DFT results

crystal	space group	system	theory	result
AgNb(PO4)2	No. 12	CB electrons	r²SCAN + spin-orbit coupling	Seebeck coefficient at 300 K (doping 1e+18 per cm³) -614 μV/K; Seebeck coefficient at 300 K (doping 1e+19 per cm³) -416 μV/K; Seebeck coefficient at 300 K (doping 1e+20 per cm³) -229 μV/K; Seebeck coefficient at 300 K (doping 1e+21 per cm³) -91 μV/K
Rb2LiLa(BO3)2	P21/c	-	r²SCAN	isochoric specific heat at 298 K 0.485 J/(g K)